DFT results

Within MACE-MPA-0 (machine-learned potential), Ga3AlP4 (P3m1) is found to have an average volume per atom of 21.0 Å³ per atom.